DFT results

With rev-vdW-DF2, we obtain for HfSnTe₆Zr [No. 156] a DOS within ~0.2 eV of E_F of 0.329 states/eV per atom.
Calculations on CRhV₂ [No. 160] with SOGGA yield a DOS within ~0.2 eV of E_F of 0.743 states/eV per atom and a mean magnitude of the group velocity on the Fermi surface of 2.766 10⁵ m/s.
With WC, we obtain for Cu5In [P-62m] a DOS within ~0.2 eV of E_F of 0.296 states/eV per atom.
With PBEsol, we obtain for Ti3Rh [Pm-3n] a DOS within ~0.2 eV of E_F of 1.468 states/eV per atom.
With PBEsol, we obtain for HSTb [No. 129] a DOS within ~0.2 eV of E_F of 2.418 states/eV per atom, a degree of spin polarisation around E_F of -98.78 % and a largest atomic spin magnetic moment of 5.794 μB.
Calculations on LaZn₃ [No. 194] (on the lattice of LaAl3) with HSE06 yield a DOS within ~0.2 eV of E_F of 0.682 states/eV per atom.
Calculations on FeN₂ [No. 58] (on the lattice of RuN2) with PBEsol yield a DOS within ~0.2 eV of E_F of 1.172 states/eV per atom, a degree of spin polarisation around E_F of -61.18 % and a largest atomic spin magnetic moment of 1.667 μB.
With MS1, we obtain for 2H-NbS2 [P63/mmc] (+4.5% shear strain between [1-100] and [0001]) a DOS within ~0.2 eV of E_F of 0.886 states/eV per atom.
Calculations on HfPtCuZn [F-43m] with PBEsol yield a DOS within ~0.2 eV of E_F of 0.547 states/eV per atom, a mean magnitude of the group velocity on the Fermi surface of 4.900 10⁵ m/s, a modulus of rigidity (Hill average) of 22.72 GPa, an isotropic Young's modulus in the Voigt–Reuss–Hill (VRH) scheme of 65.26 GPa, an elastic stiffness c11 of 183.4 GPa and an elastic stiffness c12 of 164.5 GPa.
With LDA, we obtain for AuZnZr [No. 107] a DOS within ~0.2 eV of E_F of 0.817 states/eV per atom and a mean magnitude of the group velocity on the Fermi surface of 4.330 10⁵ m/s.
Calculations on Al₂LuSi₂ [No. 164] (+1.6% biaxial strain in the (0001) plane, other dimensions held) with HSE06 yield a DOS within ~0.2 eV of E_F of 0.248 states/eV per atom, an E_strained − E_unstrained of 6.090 meV/atom and a mean biaxial stress (tension positive) of 2.982 GPa.
With rev-vdW-DF2, we obtain for PdSbSr [No. 187] a DOS within ~0.2 eV of E_F of 0.522 states/eV per atom and a mean magnitude of the group velocity on the Fermi surface of 5.736 10⁵ m/s.
With WC, we obtain for hexagonal Co₃N a DOS within ~0.2 eV of E_F of 1.231 states/eV per atom, a degree of spin polarisation around E_F of -46.57 % and a largest atomic spin magnetic moment of 0.912 μB.
Calculations on AlPd₂V [No. 123] with HISS yield a DOS within ~0.2 eV of E_F of 0.434 states/eV per atom and a mean magnitude of the group velocity on the Fermi surface of 4.120 10⁵ m/s.
Calculations on Nb3Mo3PtAl [Pmm2] with HSE06 yield a DOS within ~0.2 eV of E_F of 0.770 states/eV per atom.
With r²SCAN-L, we obtain for Hg5S2SeTe2 [C2/m] a DOS within ~0.2 eV of E_F of 0.402 states/eV per atom.
With HSEsol, we obtain for Fe₂Pd₃Zn [No. 123] a DOS within ~0.2 eV of E_F of 0.359 states/eV per atom, a degree of spin polarisation around E_F of -49.27 % and a largest atomic spin magnetic moment of 3.526 μB.
With r²SCAN+rVV10, we obtain for InSnY₂ [No. 38] a DOS within ~0.2 eV of E_F of 0.656 states/eV per atom and a mean magnitude of the group velocity on the Fermi surface of 3.942 10⁵ m/s.
With HLE17, we obtain for MoNiCuAl [F-43m] a DOS within ~0.2 eV of E_F of 0.547 states/eV per atom, a mean magnitude of the group velocity on the Fermi surface of 2.009 10⁵ m/s, a degree of spin polarisation around E_F of 52.68 % and a largest atomic spin magnetic moment of 1.612 μB.
With BEEF-vdW, we obtain for ScTi₃ [No. 194] a DOS within ~0.2 eV of E_F of 1.046 states/eV per atom.
With PBEsol, we obtain for B₂Nb₄SSn [No. 187] a DOS within ~0.2 eV of E_F of 0.399 states/eV per atom, a modulus of rigidity (Hill average) of 105.6 GPa, an isotropic Young's modulus in the Voigt–Reuss–Hill (VRH) scheme of 264.9 GPa, an elastic stiffness c11 of 291.9 GPa, an elastic stiffness c12 of 96.50 GPa and an elastic stiffness c13 of 139.2 GPa.
Calculations on TaTiW [No. 38] (on the lattice of TaWMo) with PBEsol yield a DOS within ~0.2 eV of E_F of 1.140 states/eV per atom, an orientationally averaged unscreened plasma frequency of 5.699 eV and a direction-averaged resistivity scaling figure of merit (ρ_0λ) of 6.868 10⁻¹⁶ Ω m².
With rVV10, we obtain for Ba₂Cl₂SiSr [No. 71] a DOS within ~0.2 eV of E_F of 0.283 states/eV per atom, a modulus of rigidity (Hill average) of 13.49 GPa, an isotropic Young's modulus in the Voigt–Reuss–Hill (VRH) scheme of 34.35 GPa, a Poisson's ratio ν_H in the Hill approximation of 0.273, a polycrystalline P-wave velocity of 3.390 km/s and a polycrystalline transverse sound velocity of 1.893 km/s.
With LDA, we obtain for In₃RhSc₃Si₂ [No. 189] (remark: doubtful) a DOS within ~0.2 eV of E_F of 0.334 states/eV per atom.